We ran PBEsol+SOC on tetragonal SnAu5Mg (space group P4/mmm) and found that its density of states within about 0.2 eV of the Fermi level is 0.387 states/eV per atom.
When MnP-type IrSi (space group Pnma) (ε_biax = +1.5% in the (001) plane) is calculated with HSE, the density of states within about 0.2 eV of the Fermi level is 0.295 states/eV per atom.
When PuAl3 (space group Pm-3m) is calculated with PBEsol+SOC (remark: not the ground state), the density of states within about 0.2 eV of the Fermi level is 1.640 states/eV per atom, the largest spin moment on one atom is 4.458 μB and the largest orbital moment on one atom, in size is 2.385 μB.
We ran rev-vdW-DF2 on rhombohedral Ga2S2Te (space group R-3m) (ε_biax = -1% in the (0001) plane) and found that its density of states within about 0.2 eV of the Fermi level is 0.254 states/eV per atom, its energy relative to the unstrained cell is 2.286 meV/atom and its mean in-plane stress, positive in tension is -1.526 GPa.
We ran r²SCAN on cubic FeCrV2 (space group Fm-3m) (remark: doubtful: a missing or small moment may come from starting with too little spin, or none) and found that its density of states within about 0.2 eV of the Fermi level is 0.344 states/eV per atom, its mean Fermi velocity is 3.314 10⁵ m/s, its shear modulus (Hill average) is 120.4 GPa, its Young's modulus (Hill average) is 311.3 GPa, its elastic constant C11 is 507.1 GPa and its elastic constant C12 is 121.3 GPa.
When tetragonal NiPd4Mg5 (space group P4/mmm) is calculated with r²SCAN+SOC (remark: doubtful), the density of states within about 0.2 eV of the Fermi level is 0.315 states/eV per atom.
We ran optB88-vdW on monoclinic SnZrSe2Te2 (space group P2/m) and found that its density of states within about 0.2 eV of the Fermi level is 0.451 states/eV per atom.
We ran LDA on ZrGa2-type Al2Ti (pressurized to 1.5 GPa) and found that its density of states within about 0.2 eV of the Fermi level is 0.444 states/eV per atom.
We ran mBEEF on tetragonal CoFeTi2 (space group P4/mmm) (remark: doubtful) and found that its density of states within about 0.2 eV of the Fermi level is 0.497 states/eV per atom, its mean Fermi velocity is 4.392 10⁵ m/s, its spin polarisation near the Fermi level is 49.48 % and its largest spin moment on one atom is 1.331 μB.
When orthorhombic SnZn2PbTe4 (space group Pmmm) is calculated with HSE (remark: doubtful: the average over energy may be far from the value at the Fermi level itself, and can even change the other way), the density of states within about 0.2 eV of the Fermi level is 0.161 states/eV per atom.
When Sc4Sb2PSe (space group P4/mmm) is calculated with r²SCAN, the density of states within about 0.2 eV of the Fermi level is 0.264 states/eV per atom, the shear modulus (Hill average) is 51.35 GPa, the Young's modulus (Hill average) is 127.1 GPa, the elastic constant C11 is 183.5 GPa, the elastic constant C12 is 28.82 GPa and the elastic constant C13 is 29.67 GPa.
When tetragonal Mn2LaSiGeC (space group P4mm) is calculated with GGA-PBEsol, the density of states within about 0.2 eV of the Fermi level is 0.712 states/eV per atom, the spin polarisation near the Fermi level is -11.84 %, the shear modulus (Hill average) is 115.9 GPa, the Young's modulus (Hill average) is 283.2 GPa, the elastic constant C11 is 357.7 GPa and the elastic constant C12 is 117.8 GPa.
We ran SCAN on tetragonal FeRu2V5 (space group I4/mmm) and found that its density of states within about 0.2 eV of the Fermi level is 0.680 states/eV per atom.
When TiAg (space group R-3m) is calculated with r²SCAN, the density of states within about 0.2 eV of the Fermi level is 1.329 states/eV per atom, the mean Fermi velocity is 3.231 10⁵ m/s and the energy relative to the P4/mmm structure is 67.17 meV/atom.
We ran r²SCAN on hexagonal GaOs6Mn (space group P-6m2) (lattice fixed to that of MnNi6Ga) and found that its density of states within about 0.2 eV of the Fermi level is 0.771 states/eV per atom.
When tetragonal PtVHf2 (space group P4/mmm) is calculated with rSCAN, the density of states within about 0.2 eV of the Fermi level is 1.004 states/eV per atom and the mean Fermi velocity is 3.680 10⁵ m/s.
When 3R-NbS2 (space group R3m) (at 4 GPa) is calculated with MN15-L, the density of states within about 0.2 eV of the Fermi level is 0.897 states/eV per atom and the mean Fermi velocity is 2.379 10⁵ m/s.
When tetragonal ZnAu5Na (space group I-4m2) is calculated with r²SCAN (remark: doubtful: the k-mesh, or the interpolation on it, may be too coarse), the density of states within about 0.2 eV of the Fermi level is 0.193 states/eV per atom.
We ran GGA-PBEsol on hexagonal AlNb2C (space group P63/mmc) (lattice fixed to that of Nb2InC) and found that its density of states within about 0.2 eV of the Fermi level is 0.436 states/eV per atom.
We ran r²SCAN on tetragonal IrNb (space group P4/mmm) (ε_biax = -1.6% in the (100) plane) and found that its density of states within about 0.2 eV of the Fermi level is 0.759 states/eV per atom, its mean Fermi velocity is 6.465 10⁵ m/s and its mean in-plane stress, positive in tension is -8.807 GPa.
We ran GGA-PBEsol on tetragonal NiAg2Co2 (space group I4mm) and found that its density of states within about 0.2 eV of the Fermi level is 0.926 states/eV per atom, its spin polarisation near the Fermi level is -63.89 % and its largest spin moment on one atom is 1.769 μB.
When orthorhombic PtCu5TaTi (space group Pmm2) is calculated with WC, the density of states within about 0.2 eV of the Fermi level is 0.700 states/eV per atom.
When tetragonal Sn2NbTaY2 (space group P-4m2) (+4.5% [110]/[001] shear strain) is calculated with HISS, the density of states within about 0.2 eV of the Fermi level is 0.800 states/eV per atom, the energy relative to the unstrained cell is 8.477 meV/atom and the shear stress is 2.541 GPa.
When cubic Ir7W (space group Fm-3m) is calculated with LDA, the density of states within about 0.2 eV of the Fermi level is 0.661 states/eV per atom.